Computed values

Co/Si-terminated CoSi(100) with one Si atom 0.6 Å below the surface replaced by Ti / BEEF-vdW on rescaled rev-vdW-DF2 geometries (remark: the same calculation in rev-vdW-DF2 missed its lab check on pure metals) / segregation energy E_seg with respect to the same type of site at a depth of 4.4 Å (negative if this site is favoured) -0.23 eV